Calculated properties

Compound  Space group  System  Theory  Computed band gap [eV]
MgGa2Se3Te  C2, #5  -  TASK  2.80
InBi2Te4  R-3m, #166  -  HSE06+D3(BJ)  0.00
CsLiPbSe2  -  thin (001)-oriented layer, ca. 10 Å thick, in the ordered crystal's own setting  HSE12  2.39
BaLaNO (11-20) surface  R3m, #160  7.5 Å thick  HISS  1.88
B2NP (1 1 0) surface  Pmc21, #26  5.0 Å thick  HSE12  3.50
NbCoTe2  P3m1, #156  -  HSE06+D3(BJ)  0.84
Be2Mg5ZnS8  C2  -  M05  5.76
BaAl2Te4 (1 0 1) surface  P4/nbm, #125  13.1 Å thick  HISS  2.69
BaAg2AlSe4 (1 0 0) surface  I222, #23  10.4 Å thick  r2SCAN+SOC  0.00
Ba2ZnIn  Fm-3m  (110) surface, 14.5 Å film  HSE06  0.00
LaCoN3 (1 0 0) surface  P-1, #2  8.1 Å thick  HISS+SOC  2.02
ordered PbSn2S1.5Se1.5 (1 1 0) surface  P2/m, #10  10.8 Å thick  r2SCAN  0.51
LiVF6 (1 0 0) surface  C2/m, #12  11.3 Å thick  HSE06  4.69
indium tantalate (1 0 0) surface  Cmmm, #65  6.8 Å thick  HISS  3.70
BaGa4 (1 0 0) surface  I4/mmm, #139  13.6 Å thick  MGGAC  0.00
Hf2PtSi2 (1 0 0) surface  P4/mbm, #127  12.6 Å thick  HSE03+SOC  0.00